DFT results

compound	symmetry	system	functional	remark	result
Si dangling bond backed by three O close to the nitrided-SiO2/Si0.75Ge0.25(110) interface, with Si0.75Ge0.25(110) strained to match Si	-	6.1 Å into the amorphous SiO2 from interface 1, total charge 0, reaction: Si• + HF → Si-F + H	r2SCAN + harmonic transition-state theory	one path at one site in one model; the released atom ends up bonded, not free; only H's modes are counted; no tunnelling; not checked against measurements	reverse H/D kinetic isotope effect at 125 °C 2.2; reverse H/D kinetic isotope effect at 400 °C 1.7
amorphous ternary oxide containing indium and gallium in a mole ratio of 3 to 1	-	O atom (bonded to 3 In; 2.65 Å from the defect) at an O vacancy (charge +2; the missing O was bonded to 4 In; nearest metals In at 2.1 Å, In at 2.2 Å, In at 2.4 Å, In at 2.6 Å and In at 3.5 Å)	HSE06 on r2SCAN geometries	such values missed their lab check; a learned potential made the glass; the structure isn't a minimum in HSE06	C_Q (e²qQ/h) of ¹⁷O 4.63 MHz
amorphous Ga-Zn oxide (Ga:Zn = 2:1)	-	Ga atom (bonded to 4 O; 3.50 Å from the defect) at interstitial H (charge -1; as H on metal; nearest metals Ga at 1.6 Å, Ga at 3.3 Å, Ga at 3.4 Å, Ga at 3.5 Å and Ga at 3.5 Å)	HSE06 on r2SCAN geometries	such values missed their lab check; a learned potential made the glass; usually not the lowest form at this charge	⁷¹Ga C_Q 13.5 MHz
hydroxyl-terminated α-Al2O3(0001) at a bridging OH coverage of 15.3 nm⁻²	-	O atom (in C4H10AlO3; bonded to H, O and Al; donating an H bond to O) of the adsorbed product of the step O-AlEt2* + O3 → O-AlEt(CH2CH2-OOOH)* (earlier: AlEt3 monomer binds at O-H and loses Et as C2H6), surface concentration Γ = 0.73 nm⁻²	r2SCAN ΔSCF on r2SCAN+rVV10 geometries	its lab check passed, but had no case like this; the product may have lower forms; less sure, as electrons probably drifted into a level that the hole pulls down	O 1s binding energy (referenced to the vacuum level of the adsorbate-free surface, calibrated to one measured line) 537.72 eV; O 1s BE shift from the substrate signal 3.48 eV; final-state relaxation term in BE(O 1s) − BE(substrate O 1s) -0.01 eV
(101)-oriented alpha-cristobalite SiO2 with 4.9 Q3 Si-OH surface sites per nm²	-	band of the O-H stretch of hydrogen-bonded OH bonded to Si (one mode per cell) at the reacting site after the step O-HfCl2(OH)* + H2O → O-HfCl(OH)2* + HCl (earlier: HfCl4 binds at O-H and loses Cl as HCl, then H2O replaces the grafted group's Cl with OH, releasing HCl), 1.6 nm² supercell	r2SCAN+rVV10	not checked against measurements; the product may have lower forms	absolute IR intensity A per cell (E-field perpendicular to the surface) 280 km/mol
beta-Si3N4	P63/m	vacancy of N next to interstitial H, on the N site with 3 Si neighbours at a mean 1.73 Å, net spin 1 μB at charge +1 and 0 μB at charge 0, in a metastable form at charge +1	DD-r2SCAN	one charge is never the lowest (negative U); such values missed their lab check	E_em for electron capture at q = +1 (vertical, if radiative) 3.71 eV; vertical optical transition energy for hole ionization at q = +1 3.24 eV
p(2×2) asymmetric-dimer phase of clean Si0.5Ge0.5(100)	-	N atom (bonded to 2 H and N, and to Si of the surface) of intact adsorbed N2H4, surface concentration Γ = 0.82 nm⁻²	r2SCAN on r2SCAN+rVV10 geometries	one random arrangement of the alloy	ground-state QTAIM charge of N -1.04 e; q_Bader(N) with the core hole (hole charge included) -1.11 e; Bader electrons gained by the adsorbate upon core-hole creation (overestimates the charge transfer) 0.28
4H-silicon carbide	-	magnesium–silicon complex (Mg(Si)–Si(C)), 4H polytype, charge +3, spin 1/2, on the quasi-cubic site of C and the quasi-cubic site of Si, about Cs symmetry, nucleus: Si with 4 C at 1.86 to 1.89 Å, 2.86 Å from the atom with the most spin, mean of 3 alike	DD-PBE0 on HSE06 geometries	-	∫(ρ↑ − ρ↓) dV over the atom's Voronoi cell 0.016 electrons